BePt in #221 / r²SCAN / states at the Fermi level: 0.41 per eV per atom